According to HSE06-D3(BJ)//r2SCAN+rVV10, the etch step (*Si)2(*SiCl)SiCl + HCl(g) → (*Si)(*SiCl)SiCl2 + *SiH (HCl breaking the Si-Si back bond; doped with P; P in place of a subsurface Si, two bonds from the site) on (2×1)-reconstructed Si(100) surface with each dimer atom capped by a single Cl (1.18 nm² cell) (remark: a state is metallic, and so sensitive to the k-mesh; its electronic state is in doubt; its k-points omit Γ, so the gap may be too wide) has a theoretical E$_{g}$ of the thin slab before reaction, surface states included of 0.00 eV. At the HSE06-D3(BJ)//r2SCAN+rVV10 level, the etch step (*N)2SiF2 + HF(g) → (*N)SiF3 + *NH (HF breaking the Si-N back bond; once the site has reacted with 1 HF) on amorphous Si$_{3}$N$_{4}$ substrate covered with NH$_{2}$ at 4.3 per nm² and NH at 4.3 per nm² (at the Si that starts bonded to F at 1.59, F at 1.60, N at 1.72 and N at 1.73 Å, whose 1.72 Å bond breaks, 1.16 nm² cell) (remark: its edge-sharing tetrahedra may be unusually reactive; one patch of a glass that a learned potential made; one site of one small amorphous model; the surface is metastable, as it has a lower form) shows a theoretical post-reaction thin-slab bandgap (products adsorbed, surface states included) of 4.62 eV.